DFT results

rev-vdW-DF2 predicts that the reaction Al(CH3CH(CH2)CH3)2(Me-amd)* → Al(CH3CH(CH2)CH3)(Me-amd)* + CH3CH(CH2)CH3* on Al-terminated RuAl(100) (Me-amd: N,N'-dimethylacetamidinate) (remark: this method puts whole depositions too far uphill) has a reaction energy (each species adsorbed separately) of -0.27 eV.
DFT-r2SCAN predicts that an O atom (bonded to 1 In and 3 Zn at 2.01 to 2.14 Å) in a-In–Ga–Zn–O with cation ratio In:Ga:Zn = 5:1:3 (undefected host, quenched structure no. 2) (remark: such values missed their lab check; a learned potential made the glass) has a quadrupole coupling C_Q of ¹⁷O of 2.56 MHz and a field-gradient asymmetry η of 0.40.
ωB97X-D3(BJ) predicts that gaseous Ni(cyclo[C(CHCH3)CHCHCHCH])(EtCp) has a dipole moment of 0.95 D.
scalar-relativistic Hartree-Fock gives an isolated pair of neutral P and Tl atoms (lowest electronic state found, head-on collision, by centre-of-mass energy) (remark: not checked against measurements) a distance of closest approach (at 300 eV) of 0.843 Å, a distance of closest approach (at 1000 eV) of 0.600 Å and a distance of closest approach (at 3000 eV) of 0.418 Å.
DD-r2SCAN predicts that a Ni_Si center in diamond cubic Si (space group Fd-3m) (spin state with total moment 0 μB for defect charge 0 and 1 μB for defect charge -1) (remark: the spin is unsure) has a transition level above valence band (0/-1) of 0.60 eV and a transition level below conduction band (0/-1) of 0.55 eV. When Si (Fd-3m) is measured, the defect level above the valence band is 0.21 eV (for Ni, acceptor, atomic configuration uncertain, Hall effect or DLTS) and the defect level below the conduction band is 0.47 eV (single crystal, for Ni, acceptor, substitutional).
r2SCAN+rVV10 gives antipolar orthorhombic (Pbca) ZrO2 with Si on 6.25% of the cation sites (clamped to the polar phase's (001) plane at 0% biaxial strain, in its own lowest orientation, one quasi-random Zr30Si2O64 cell) an effective coordination number of Si of 4.0, a mean bond length of Si of 1.671 Å, an effective coordination number of Zr of 6.7, a mean bond length of Zr of 2.148 Å, an effective coordination number of O of 3.1 and a mean bond length of O of 2.086 Å.
DFT-r2SCAN gives (Ca, Hf)-codoped w-AlN with Ca on 8.33% and Hf on 8.33% of cation sites ((0001) thin film under 0% biaxial strain, one quasirandom Al40Ca4Hf4N48 supercell) (remark: the same calculation in r2SCAN+rVV10 missed its lab check) an optical permittivity perpendicular to c of 4.58 and an optical permittivity along c of 4.80.
transition-state theory on rev-vdW-DF2//r2SCAN+rVV10 predicts that the reaction O-Zr(NMe2)3* + H → O-Zr(NMe2)2* + HNMe2 (ligand's removal by a hydrogen atom; following O-H* + Zr(NMe2)4 → O-Zr(NMe2)3* + HNMe2; the grafted Zr is bonded to one O and one OH of the surface) on alpha-cristobalite SiO2 (101) surface, single silanol coverage 4.9 /nm² (1.63 nm² simulation cell) (remark: not checked against measurements; a lower path may exist; an electron probably moves on adsorption; the surface has already gained unpaired spins) has a log10 of the rate constant of crossing the barrier in s⁻¹ (from the adsorbed state, 100 °C) of 9.7, a log10 of the rate constant of crossing the barrier in s⁻¹ (from the adsorbed state, 200 °C) of 10.4, a log10 of the rate constant of crossing the barrier in s⁻¹ (from the adsorbed state, 300 °C) of 10.8 and a log10 of the rate constant of crossing the barrier in s⁻¹ (from the adsorbed state, 400 °C) of 11.1.
CCSD(T)//ωB97X-D3(BJ) predicts that the gas-phase dissociation Ru(dmpd) → Ru + dmpd (dmpd: 2,4-dimethylpentadienyl) (remark: not checked against measurements; some of this molecule's thresholds have a large triples correction; an atom's spin-orbit lowering may be too small) has a bond dissociation energy at 0 K of 3.25 eV.
PBEsol on HSE06 geometries predicts that Al on Hf's site next to N on O's site in monoclinic HfO2 (space group P21/c) (charge +3, spin 1/2, on the O site with 3 Hf at a mean 2.08 Å, about C1 symmetry, nucleus: Hf with 6 O at 2.00 to 2.24 Å and 1 N at 2.84 Å, 2.84 Å from the atom with the most spin) has a net spin on the atom (in its Voronoi cell) of 0.019 electrons.
ωB97X-D3(BJ) gives gaseous Ni(NH2)⁻ (triplet, anion of: amidonickel) (remark: a ground state's spin is unsure) a harmonic wavenumber (mode 1 of 6 in ascending order) of 182 cm-1, a harmonic wavenumber (mode 2 of 6 in ascending order) of 526 cm-1, a harmonic wavenumber (mode 3 of 6 in ascending order) of 544 cm-1, a harmonic wavenumber (mode 4 of 6 in ascending order) of 1532 cm-1, a harmonic wavenumber (mode 5 of 6 in ascending order) of 3513 cm-1 and a harmonic wavenumber (mode 6 of 6 in ascending order) of 3604 cm-1.
DFT-HSE06 predicts that Al on In's site in bixbyite In2O3 (space group Ia-3) (charge +1, spin 1/2, on the In site with 6 O at a mean 2.19 Å, about C2 symmetry, nucleus: In with 6 O at 2.13 to 2.25 Å, 4.21 Å from the atom with the most spin, mean of 2 alike) (remark: the isotropic part lacks core polarization) has a principal ¹¹⁵In hyperfine value (smallest in size) of -7.94 MHz, a principal ¹¹⁵In hyperfine value (middle in size) of -8.67 MHz and a principal ¹¹⁵In hyperfine value (largest in size) of -8.78 MHz.
transition-state theory on optB88-vdW//r2SCAN+rVV10 predicts that the reaction MoO2Cl2 → MoO2Cl* + Cl* at a full inhibitor layer of aniline (bound by aniline → C6H6N* + ½ H2; 4.5 per nm²), less one molecule per cell, on bare TiN(100) surface (lateral cell area 1.78 nm², under 10 Pa of gas) (remark: not checked against measurements; with estimated vibrations) has a Arrhenius activation energy of the reaction from the adsorbed state (400 °C) of 0.75 eV, a log10 of the rate constant of the reaction from the adsorbed state in s⁻¹ (400 °C) of 7.6, a log10 of the reverse rate constant in s⁻¹ (400 °C) of 12.2 and a log10 of the forward rate per site in s⁻¹, ignoring the reverse reaction (400 °C) of 4.2.
r2SCAN+rVV10 predicts that polar orthorhombic (Pca21) HfO2 with La on 3.12% of the cation sites and Ta on 3.12% of the cation sites (stress-free, one quasi-random Hf30LaTaO64 cell, uniform polarization reversal with the polar and spacer layers swapping roles) has a mean travel of the anions relative to the cations of 0.571 Å and an effective charge of an anion over its travel of -1.95 e.
r2SCAN+rVV10 gives antipolar orthorhombic (Pbca) ZrO2 with Gd on 6.25% of the cation sites and compensating vacancies on 1.56% of the O sites (clamped to the polar phase's (111) plane at +3% biaxial strain, in its own lowest orientation, one quasi-random Zr30Gd2O63 cell) an effective coordination number of Gd of 7.0, a mean bond length of Gd of 2.357 Å, an effective coordination number of Zr of 6.6, a mean bond length of Zr of 2.158 Å, an effective coordination number of O of 3.3 and a mean bond length of O of 2.165 Å.
RPBE//r2SCAN+rVV10 predicts that an inhibitor layer of 1,3-dimethylimidazol-2-ylidene (bound by IMe → C5H7N2* + ½ H2) on bare Ru(0001) slab (1.57 nm² periodic slab model) (remark: r2SCAN+rVV10 missed its lab check on layers' densities and losses; its electronic state is in doubt) has a reaction energy per added molecule (from 3.8 to 4.4 per nm²) of 3.35 eV.
transition-state theory on ωB97M-V//r2SCAN+rVV10 gives phenol adsorbed on NH2/NH-terminated amorphous Si3N4 (4.3 NH2/nm², 4.3 NH/nm²) (lateral cell area 1.16 nm², under 10 Pa of gas) (remark: not checked against measurements; one patch of a glass that a learned potential made; the slab has a lower form) a log10 of the equilibrium fractional coverage by the intact molecule, ignoring reactions (250 °C) of -3.8.
DFT-PBEsol gives wz-AlN with Hf and compensating vacancies on 6.25% and 2.08% of the cation lattice sites, respectively ((0001) film, equibiaxial strain +2%, one SQS realization (Al44Hf3N48), single polarization domain) (remark: not checked against measurements) a piezoelectric constant e33 of 2.38 C/m², a piezoelectric constant e31 of -0.52 C/m², a piezoelectric constant e15 of -0.21 C/m² and a piezoelectric constant e31,f of a clamped film of -1.59 C/m².
r2SCAN+rVV10 on rescaled r2SCAN geometries predicts that I at a vacancy trap site in Rh (space group Fm-3m) (remark: not checked against measurements; the small cell strains the interstitial, raising its energy) has a log10 of the vacancies per host atom needed to trap half of the I (100 °C) of -111.0, a log10 of the vacancies per host atom needed to trap half of the I (400 °C) of -61.4 and a log10 of the vacancies per host atom needed to trap half of the I (800 °C) of -38.4.
RPBE//rev-vdW-DF2 gives the CH2CCH2* → CH2C* + CH2* reaction on nickel-terminated δ-Ni2Si(100) (axes b < a < c) an activation barrier from the adsorbed reactant of 1.06 eV and an energy of the transition state relative to the gas-phase reactant of 0.18 eV.
r2SCAN+rVV10 gives tetragonal (P42/nmc) Hf0.5Zr0.5O2 with uncompensated vacancies on 3.12% of the O sites (clamped to the polar phase's (111) plane at +2% biaxial strain, in its own lowest orientation, one quasi-random Hf16Zr16O62 cell) (remark: not checked against measurements; the tetragonal cell is distorted, and is tetragonal only on average) a computed band gap (counting any defect levels) of 1.3 eV.
rev-vdW-DF2//r2SCAN+rVV10 gives the etch step *AsH2 + *AsH → *As + AsH3(g) (AsH3 forming from AsH2 and a neighbouring AsH; once the site has reacted with 3 HF) on bare In0.5Ga0.5As(110) surface (in-plane supercell area: 1.46 nm2) (remark: not checked against measurements; the alloy is an ordered stand-in; the initial surface may have a lower form) a reaction energy (to the separated products) of 1.20 eV and a reaction energy (to the adsorbed products, before desorption) of 0.58 eV.
LAK ΔSCF on r2SCAN geometries gives an O atom (neighbours Ga at 1.88 Å (which has 4 O), Zn at 1.96 Å (4 O), In at 2.06 Å (6 O)) in a-In–Ga–Zn–O with cation ratio In:Ga:Zn = 2:2:1 (undefected host, quenched structure no. 4) (remark: not checked against measurements; a learned potential made the glass) a core-level O 1s binding-energy shift (relative to its element's mean in the defect-free film) of -0.77 eV.
ωB97M-V//ωB97X-D3(BJ) gives gaseous Pt(O2CH)2 (name: bis(formato)platinum) a Pt 5d share of the extra electron's orbital in the rearranged anion of 80 %, a O 2p share of the extra electron's orbital in the rearranged anion of 17 % and a root-mean-square radius of the extra electron's orbital in the rearranged anion of 1.4 Å.